Relaxed structures from a DFT study of these cases:
- the reaction Cu(N2H4)* + N2H4(g) → Cu(N2H4)2* at a top Cu atom (originally bonded to 3 Cl) on CuCl(110)
- the reaction Cu(N2H4)2* + Cl* → Cu vacancy + CuCl(N2H4)2(g) at a top Cu atom (originally bonded to 3 Cl) on CuCl(110)
- the reaction Cu* + Cl* → Cu vacancy + CuCl(g) at a top Cu atom (originally bonded to 3 Cl) on CuCl(110)
- the reaction Cu* + Cl* + 2 N2H4(g) → Cu vacancy + CuCl(N2H4)2(g) at a top Cu atom (originally bonded to 3 Cl) on CuCl(110)
- the etch reaction CuCl(s) + 2 N2H4(g) → CuCl(N2H4)2(g) of bulk CuCl (F-43m)
- a top Cu atom (originally bonded to 3 Cl) carrying 1 N2H4 on CuCl(110)
- a top Cu atom (originally bonded to 3 Cl) carrying 2 N2H4 on CuCl(110)

They can include metastable forms and reference structures, such as a clean host or a free molecule. Learned potentials proposed many of the starting structures, and made any amorphous part.

A slab (40 Cl, 40 Cu, 8 H and 4 N atoms), relaxed in r2SCAN+rVV10 with the first 32 atoms held:
92
Lattice="13.0353 0 0 -4.3451 12.2898 0 0 0 27.5" pbc="T T F"
Cl 12.092 0.632 6
Cl 7.573 3.756 6.148
Cl -0.889 9.803 6.06
Cl 0.627 3.82 6.333
Cl 3.107 6.953 6.313
Cl 5.099 0.715 6.448
Cl 9.608 7.147 6.45
Cl 5.309 10.296 6.463
Cu 8.016 5.711 7.099
Cu 1.366 5.764 7.077
Cu 10.294 0.225 7.222
Cu 11.758 2.483 7.181
Cu 5.871 2.699 7.224
Cu 3.611 8.974 7.188
Cu -2.691 9.455 7.328
Cu -1.094 11.67 7.266
Cu 2.145 3.43 7.918
Cu 6.045 8.844 7.964
Cu 6.531 0.424 8.143
Cu -1.965 7.074 8.071
Cl 1.945 0.923 8.221
Cl 4.275 4.064 8.2
Cu 4.342 6.754 8.201
Cu 12.612 0.35 8.257
Cu 8.169 3.28 8.26
Cl 10.572 4.003 8.264
Cu -0.366 9.421 8.283
Cl 8.449 10.142 8.255
Cl 1.986 10.181 8.281
Cl 8.697 0.835 8.622
Cl 6.624 6.789 8.587
Cl 0.17 7.002 8.607
Cu 11.768 2.754 9.714
Cu 3.236 8.958 9.729
Cu 5.559 3.02 9.758
Cu -3.236 9.307 9.862
Cu -1.236 12.183 9.859
Cl 0.963 3.696 10.039
Cl 5.402 9.903 10.124
Cl 5.322 0.753 10.195
Cl 9.857 6.961 10.169
Cl 3.287 6.778 10.305
Cl 11.871 0.596 10.391
Cl 7.637 3.818 10.396
Cl -1.084 9.957 10.38
Cu 1.147 5.906 10.631
Cu 5.243 12.089 10.698
Cu 7.987 6.016 11.063
Cl 2.203 9.954 11.816
Cl 4.438 3.701 11.894
Cl 11.028 3.824 11.893
Cl 2.251 0.748 11.983
Cu 2.176 3.66 11.977
Cl 8.62 9.882 12.022
Cu 6.064 0.172 12.221
Cl -0.182 7 12.155
Cl 6.321 7.008 12.219
Cu 6.26 9.466 12.174
Cl 8.428 0.898 12.266
Cu 10.377 6.211 12.272
Cu 0.157 0.145 12.408
Cu 8.915 4.038 12.541
Cu 0.105 9.439 12.483
Cu 3.917 5.711 12.613
Cu -0.724 2.494 13.238
Cu 1.426 5.762 13.186
Cu 3.885 9.546 13.155
Cu 5.401 11.666 13.197
Cu -0.583 11.881 13.209
Cu 9.772 8.471 13.296
Cu 8.136 6.367 13.586
Cl 3.018 7.25 13.945
Cl 11.702 0.52 14.03
Cl 1.041 3.69 13.999
Cl -1.437 9.885 14.028
Cl 7.548 3.998 14.231
Cl 5.563 0.189 14.373
H 4.726 2.495 14.366
Cl 10.274 6.677 14.518
Cl 5.64 9.796 14.459
H 5.387 7.235 14.639
H 3.349 3.244 14.858
Cu 5.208 4.848 14.934
N 4.343 3.147 15.059
N 5.758 6.642 15.381
N 7.181 6.897 15.42
H 7.351 7.849 15.741
H 7.598 6.247 16.08
H 5.311 6.963 16.24
H 4.196 1.594 16.315
N 4.438 2.581 16.393
H 5.427 2.588 16.62

A slab (40 Cl, 40 Cu, 8 H and 4 N atoms), relaxed in r2SCAN+rVV10 with the first 32 atoms held:
92
Lattice="13.0353 0 0 -4.3451 12.2898 0 0 0 27.5" pbc="T T F"
Cl 12.092 0.632 6
Cl 7.573 3.756 6.148
Cl -0.889 9.803 6.06
Cl 0.627 3.82 6.333
Cl 3.107 6.953 6.313
Cl 5.099 0.715 6.448
Cl 9.608 7.147 6.45
Cl 5.309 10.296 6.463
Cu 8.016 5.711 7.099
Cu 1.366 5.764 7.077
Cu 10.294 0.225 7.222
Cu 11.758 2.483 7.181
Cu 5.871 2.699 7.224
Cu 3.611 8.974 7.188
Cu -2.691 9.455 7.328
Cu -1.094 11.67 7.266
Cu 2.145 3.43 7.918
Cu 6.045 8.844 7.964
Cu 6.531 0.424 8.143
Cu -1.965 7.074 8.071
Cl 1.945 0.923 8.221
Cl 4.275 4.064 8.2
Cu 4.342 6.754 8.201
Cu 12.612 0.35 8.257
Cu 8.169 3.28 8.26
Cl 10.572 4.003 8.264
Cu -0.366 9.421 8.283
Cl 8.449 10.142 8.255
Cl 1.986 10.181 8.281
Cl 8.697 0.835 8.622
Cl 6.624 6.789 8.587
Cl 0.17 7.002 8.607
Cu 11.762 2.75 9.715
Cu 3.24 8.964 9.73
Cu 5.557 3.017 9.758
Cu -3.236 9.306 9.862
Cu -1.236 12.182 9.857
Cl 0.959 3.697 10.034
Cl 5.403 9.904 10.125
Cl 5.324 0.75 10.197
Cl 9.856 6.96 10.17
Cl 3.284 6.781 10.303
Cl 11.873 0.594 10.392
Cl 7.635 3.82 10.395
Cl -1.083 9.956 10.38
Cu 1.143 5.907 10.632
Cu 5.244 12.091 10.698
Cu 7.986 6.018 11.065
Cl 2.204 9.952 11.819
Cl 4.44 3.703 11.893
Cl 11.031 3.822 11.893
Cl 2.256 0.745 11.982
Cu 2.179 3.668 11.964
Cl 8.621 9.88 12.022
Cu 6.062 0.171 12.225
Cl -0.182 7.001 12.157
Cl 6.318 7.007 12.221
Cu 6.26 9.466 12.175
Cl 8.427 0.897 12.266
Cu 10.375 6.21 12.272
Cu 0.163 0.148 12.411
Cu 8.917 4.033 12.533
Cu 0.105 9.438 12.484
Cu 3.92 5.724 12.59
Cu -0.717 2.494 13.239
Cu 1.429 5.765 13.185
Cu 3.884 9.544 13.158
Cu 5.399 11.665 13.197
Cu -0.58 11.881 13.212
Cu 9.77 8.47 13.297
Cu 8.136 6.358 13.591
Cl 3.024 7.245 13.947
Cl 11.703 0.52 14.028
Cl 1.048 3.689 13.992
Cl -1.436 9.885 14.029
Cl 7.546 4.002 14.221
Cl 5.565 0.187 14.379
H 4.799 2.494 14.394
Cl 10.276 6.677 14.517
Cl 5.641 9.796 14.458
H 5.39 7.228 14.646
H 3.377 3.238 14.746
N 4.347 3.146 15.045
Cu 5.212 4.847 14.958
N 5.763 6.642 15.393
N 7.187 6.897 15.423
H 7.357 7.852 15.736
H 7.606 6.254 16.088
H 5.319 6.97 16.249
H 4.129 1.581 16.273
N 4.307 2.579 16.381
H 5.254 2.644 16.739

A slab (40 Cl, 40 Cu, 8 H and 4 N atoms), relaxed in r2SCAN+rVV10 with the first 32 atoms held:
92
Lattice="13.0353 0 0 -4.3451 12.2898 0 0 0 27.5" pbc="T T F"
Cl 12.092 0.632 6
Cl 7.573 3.756 6.148
Cl -0.889 9.803 6.06
Cl 0.627 3.82 6.333
Cl 3.107 6.953 6.313
Cl 5.099 0.715 6.448
Cl 9.608 7.147 6.45
Cl 5.309 10.296 6.463
Cu 8.016 5.711 7.099
Cu 1.366 5.764 7.077
Cu 10.294 0.225 7.222
Cu 11.758 2.483 7.181
Cu 5.871 2.699 7.224
Cu 3.611 8.974 7.188
Cu -2.691 9.455 7.328
Cu -1.094 11.67 7.266
Cu 2.145 3.43 7.918
Cu 6.045 8.844 7.964
Cu 6.531 0.424 8.143
Cu -1.965 7.074 8.071
Cl 1.945 0.923 8.221
Cl 4.275 4.064 8.2
Cu 4.342 6.754 8.201
Cu 12.612 0.35 8.257
Cu 8.169 3.28 8.26
Cl 10.572 4.003 8.264
Cu -0.366 9.421 8.283
Cl 8.449 10.142 8.255
Cl 1.986 10.181 8.281
Cl 8.697 0.835 8.622
Cl 6.624 6.789 8.587
Cl 0.17 7.002 8.607
Cu 11.755 2.747 9.722
Cu 5.504 2.899 9.737
Cu 3.219 8.909 9.692
Cu 3.295 0.081 9.858
Cu -3.246 9.309 9.866
Cl 0.949 3.69 10.027
Cl 5.359 9.908 10.139
Cl 9.851 6.978 10.168
Cl 5.468 0.701 10.282
Cl 3.27 6.753 10.294
Cl -1.123 10.04 10.347
Cl 11.837 0.586 10.373
Cl 7.587 3.883 10.36
Cu 1.123 5.89 10.634
Cu 5.015 12.031 10.743
Cu 7.944 6.088 11.037
Cl 4.423 3.732 11.835
Cl 2.075 9.828 11.769
Cl 11.047 3.87 11.895
Cl 2.253 0.797 11.975
Cu 2.164 3.639 11.965
Cl 8.577 9.896 12.011
Cl -0.205 6.975 12.165
Cl 6.274 7.038 12.224
Cu 6.222 9.488 12.198
Cu 0.139 0.19 12.326
Cl 8.714 1.228 12.288
Cu 10.337 6.243 12.279
Cu 8.884 4.087 12.439
Cu -0.105 9.353 12.416
Cu 2.816 11.904 12.403
Cu 3.908 5.732 12.59
Cu 3.797 9.614 13.142
Cu -0.751 2.498 13.227
Cu 1.433 5.742 13.186
Cu 5.353 11.707 13.216
Cu -0.644 11.842 13.185
Cu 9.711 8.495 13.303
Cu 8.091 6.375 13.582
Cl 2.998 7.263 13.937
Cl 11.736 0.503 14.027
Cl 1.048 3.671 14.003
Cl 5.638 0.147 14.055
Cl -1.507 9.914 14.063
H 3.636 2.972 14.192
Cl 7.556 4.035 14.18
Cl 10.229 6.707 14.521
Cl 5.567 9.814 14.457
H 5.099 2.389 14.591
H 5.312 7.174 14.675
N 4.375 3.047 14.894
Cu 5.186 4.777 14.917
N 5.705 6.575 15.402
N 7.124 6.86 15.433
H 7.276 7.806 15.78
H 3.557 1.623 16.049
H 7.56 6.201 16.072
N 3.916 2.567 16.184
H 5.26 6.867 16.271
H 3.121 3.147 16.43

A slab (40 Cl, 40 Cu, 8 H and 4 N atoms), relaxed in r2SCAN+rVV10 with the first 32 atoms held:
92
Lattice="13.0353 0 0 -4.3451 12.2898 0 0 0 27.5" pbc="T T F"
Cl 12.092 0.632 6
Cl 7.573 3.756 6.148
Cl -0.889 9.803 6.06
Cl 0.627 3.82 6.333
Cl 3.107 6.953 6.313
Cl 5.099 0.715 6.448
Cl 9.608 7.147 6.45
Cl 5.309 10.296 6.463
Cu 8.016 5.711 7.099
Cu 1.366 5.764 7.077
Cu 10.294 0.225 7.222
Cu 11.758 2.483 7.181
Cu 5.871 2.699 7.224
Cu 3.611 8.974 7.188
Cu -2.691 9.455 7.328
Cu -1.094 11.67 7.266
Cu 2.145 3.43 7.918
Cu 6.045 8.844 7.964
Cu 6.531 0.424 8.143
Cu -1.965 7.074 8.071
Cl 1.945 0.923 8.221
Cl 4.275 4.064 8.2
Cu 4.342 6.754 8.201
Cu 12.612 0.35 8.257
Cu 8.169 3.28 8.26
Cl 10.572 4.003 8.264
Cu -0.366 9.421 8.283
Cl 8.449 10.142 8.255
Cl 1.986 10.181 8.281
Cl 8.697 0.835 8.622
Cl 6.624 6.789 8.587
Cl 0.17 7.002 8.607
Cu 11.792 2.781 9.713
Cu 5.467 2.88 9.744
Cu 3.28 8.991 9.709
Cu 3.31 0.03 9.8
Cu -3.228 9.217 9.82
Cl 0.96 3.72 10.025
Cl 9.854 6.947 10.211
Cl 5.412 9.905 10.156
Cl 5.463 0.672 10.314
Cl 3.247 6.793 10.254
Cl 11.842 0.635 10.381
Cl 7.582 3.813 10.37
Cl -1.103 10.025 10.369
Cu 1.12 5.905 10.662
Cu 5.122 12.052 10.738
Cu 7.895 6.033 10.913
Cl 2.212 0.866 11.817
Cl 4.424 3.772 11.832
Cl 2.137 9.724 11.839
Cl 11.036 3.85 11.925
Cl 8.572 9.996 11.864
Cu 2.183 3.664 12.002
Cl -0.212 6.912 12.234
Cl 6.31 7.003 12.236
Cu 6.249 9.412 12.233
Cl 8.739 1.185 12.324
Cu -0.239 9.194 12.344
Cu 4.006 5.899 12.373
Cu 10.423 6.061 12.368
Cu 0.21 0.077 12.458
Cu 8.877 3.942 12.478
Cu 3.002 11.7 12.503
H 5.064 1.298 12.703
Cu 1.589 5.832 13.199
Cu 3.852 9.403 13.22
Cu 5.428 11.638 13.231
Cu -0.697 2.473 13.289
Cu -2.803 9.79 13.283
Cu 8.111 6.114 13.493
N 5.362 1.368 13.678
H 6.094 2.086 13.664
Cu 2.323 0.037 13.902
N 6.044 0.094 13.963
Cl 1.01 3.763 13.953
Cl 11.726 0.505 14.053
Cl 3.204 7.142 14.069
Cl 9.787 7.446 14.054
H 0.943 11.72 14.142
Cl 7.45 4.07 14.171
Cl -0.884 10.198 14.244
Cl 5.647 9.76 14.455
H 3.792 4.39 14.597
Cu 3.846 1.867 14.835
H 6.497 0.225 14.865
N 4.063 3.829 15.408
H 5.036 4.059 15.591
Cl 2.175 0.924 15.912
H 3.016 5.175 16.487
H 2.476 3.63 16.58
N 3.311 4.207 16.579

A molecule (1 Cl, 1 Cu, 8 H and 4 N atoms), relaxed in r2SCAN+rVV10:
14
pbc="F F F"
Cu 0.144 0.174 -0.169
Cl -1.047 -1.243 1.207
N 0.14 -0.832 -1.827
N 0.288 -2.251 -1.565
H 0.87 -0.572 -2.479
H -0.753 -0.623 -2.272
H -0.248 -2.768 -2.256
H -0.155 -2.394 -0.655
N 0.53 1.634 1.047
N -0.595 1.879 1.929
H 1.359 1.347 1.566
H 0.749 2.513 0.594
H -1.037 0.965 2.044
H -0.243 2.171 2.835

A molecule (1 Cl, 1 Cu, 8 H and 4 N atoms), relaxed in r2SCAN+rVV10:
14
pbc="F F F"
Cu 0.161 0.113 0.325
Cl -1.694 0.618 -0.967
N -0.478 -1.488 1.219
N -1.244 -2.314 0.306
H -1.047 -1.161 1.998
H 0.255 -2.071 1.604
H -1.98 -2.781 0.827
H -1.687 -1.651 -0.333
N 1.343 1.562 -0.138
N 1.164 2.083 -1.509
H 2.34 1.404 -0.031
H 1.15 2.36 0.461
H 0.155 1.966 -1.658
H 1.561 1.36 -2.104
